First-principles data

| Formula | Case | Method | Remark | Reaction energy from the separated reactants to the adsorbed products [eV] |
|---|---|---|---|---|
| non-crystalline HfO2 with 6.7 surface OH groups per square nanometer | reaction OH* + OctPO3H2 → C8H18O3P* + H2O (with further changes of bonds; OctPO3H2 = octylphosphonic acid), surface cell area 2.39 nm² | optB88-vdW//r2SCAN+rVV10 | not checked against measurements; one patch of a glass that a learned potential made; the gaseous product is hardly bound there | -2.32 |